DFT results

crystal	symmetry	case	theory	remark	result	lab value
SnSi3CGe3	Pmm2	B substituting for C, 1 in 4	PBEsol	-	substitution energy -0.96 eV	-
monoclinic Nb₃CaO₈	Cm	-	mBEEF	-	theoretical bandgap 0.00 eV	-
(100) tetragonal W₂SrBaO₈ surface	I-4m2	3.9-Å-thick slab	HSE06	-	theoretical bandgap 6.11 eV	-
YScIr	P-62m	-	r2SCAN+SOC	-	heat of formation -0.83 eV per atom	-
(10-10) rhombohedral ZnAgAu₂ surface	R-3m	8.4-Å-thick slab	r2SCAN	doubtful: the cells may differ in a second way, such as a distortion that only some of them made, so their differences needn't come from the stated change	mean nearest-neighbour distance 2.650 Å; z_max − z_min of the slab's atomic positions 8.912 Å; shortest interatomic distance 2.539 Å	-
tetragonal perovskite HfSrO₃	-	substitutional Ru impurity at the Hf site, 1-in-6 replacement	PBEsol	-	net spin magnetisation per cell 2 μ_B; maximum local spin moment 1.184 μ_B	-
3R-InAgO₂	-	substitutional Te impurity at the In site, 1-in-7 replacement	HSE06	-	theoretical maximum gap around the Fermi energy 1.820 eV; theoretical E_gap (HOMO-LUMO) 0.000 eV	undoped InAgO2 (α, delafossite, R-3m): band gap 1.92 eV
Hf2TaSSe5	Cm	sheet, 1 layer	BEEF-vdW	doubtful: it includes the strain energy of another functional's geometry	heat of formation -1.10 eV per atom	-
monoclinic Zr₂Hf₄CN₅	C2/m	-	PBEsol	-	theoretical bandgap 0.00 eV	-
Zr4CN3	P4/mmm	(110) surface, 4.6 Å film	LDA	-	electronic density of states near the Fermi level (within about 0.2 eV) 0.472 states/eV per atom	-
orthorhombic RbKAsOF₅	Imm2	-	HSE06	-	mean bond length at the K site for 12-fold coordination 3.046 Å	-
triclinic CaSrAs₂P₄	P1	-	OFR2	-	orientationally averaged effective hole mass (harmonic average) 0.444 m₀; ΔH_mix relative to CaAsP₂ (P-1) and SrAsP₂ (P-1) 6.719 meV atom⁻¹	-
Sn₂MoHfSe₈	-	substitutional Ga impurity at the Sn site in a sheet, 1-in-6 replacement	HSE06	doubtful: the cells may differ in a second way, such as a distortion that only some of them made, so their differences needn't come from the stated change	work function Φ 5.76 eV	-
monoclinic Bi₂Sr₂O₂S₃	C2/m	-	r2SCAN	-	heat of formation -1.73 eV per atom	-
rhombohedral BiSbAs₂	R3m	substitutional Mg impurity at the Sb site, 1-in-7 replacement	LDA	-	electronic density of states near the Fermi level (within about 0.4 eV) 0.197 states/eV per atom	-
trigonal Mo₅WTa₂N₈	P3m1	-	AM05	doubtful: it includes the strain energy of another functional's geometry	heat of formation -0.84 eV per atom	-
C49-TiSi₂	-	-	r2SCAN	-	electronic density of states near the Fermi level (within about 0.4 eV) 0.262 states/eV per atom	-
(110) tetragonal Cu₂RhMg₃ surface	P4/mmm	11.1-Å-thick slab	PET-OMAD-S (machine-learned potential)	-	E_surf 1.24 J/m²	-
tetragonal NaCsPo	P4/nmm	-	PET-MAD-S 1.6 (machine-learned potential)	without LO-TO splitting	highest Γ-point phonon frequency 166 1/cm	-
Ta4Pt5Zn	P4/mmm	(101) surface, 11.1 Å film	PBEsol	-	E_surf 2.77 J/m²	-
orthorhombic Ga₃AuSc₄	Pmm2	neutral Sc-site vacancy (next to 1 Au and 6 Ga), 32-atom simulation cell	HSE06	-	electronic density of states near the Fermi level (within about 0.4 eV) 0.550 states/eV per atom	-
triclinic VTi₄ZrN₆	P1	neutral N-site vacancy (next to 5 Ti and 1 V), 36-atom simulation cell	r2SCAN+D3(BJ)-ATM	-	electronic density of states near the Fermi level (within about 0.4 eV) 0.436 states/eV per atom	-
Ni₄Pd	-	(110) surface slab, ~8 Å thick ({210} of the parent cubic lattice)	r2SCAN	-	work function Φ 4.37 eV	-
monoclinic Hf₆N₅	C2/m	-	r2SCAN	-	length of lattice vector a 5.550 Å; b-axis lattice constant 9.580 Å; c-axis lattice parameter 5.541 Å	-
PbSeO4	P21/c	neutral O vacancy (site 3 of 4), 24-atom cell	HSE06	-	average outward displacement of the defect's nearest neighbors -0.203 Å; displacement d_max of the most displaced host atom 0.515 Å	-
rhombohedral Cu₃Ni₃S₈	R-3m	-	r2SCAN+SOC	-	electronic density of states near the Fermi level (within about 0.4 eV) 0.627 states/eV per atom	-
lanarkite (Pb₂SO₅)	-	-	PBEsol	-	theoretical bandgap 3.11 eV	-
SrCuNiP2	I-4m2	(100) surface, 8.0 Å film	rMS-RPBEl	-	theoretical bandgap 0.00 eV	-
tetragonal WTa₄C₅	I4/mmm	-	MACE-MPA-0 (machine-learned potential)	-	elastic tensor component C44 161.7 GPa; Poisson's ratio (Hill) 0.284; longitudinal wave velocity of the polycrystalline aggregate 6.699 km s⁻¹; vt (polycrystal) 3.682 km s⁻¹; Debye temperature (elastic) 548.8 K	-
Ba2GeSe4	P21/m	Te substituting for Se (site 2 of 3), 1 in 16	optB88-vdW	-	theoretical maximum gap around the Fermi energy 1.458 eV; theoretical E_gap (HOMO-LUMO) 1.458 eV	-
Ga₃NiMg₂	-	(010) surface slab, thickness: approx. 8 Å, indexing: ordered cell, substitution: Cd for outermost Mg	HSE06	-	work function Φ 4.15 eV	-
tetragonal HfSb₂	P4/nmm	neutral Hf-site vacancy, 24-atom simulation cell	PBEsol	-	electronic density of states near the Fermi level (within about 0.4 eV) 0.444 states/eV per atom	-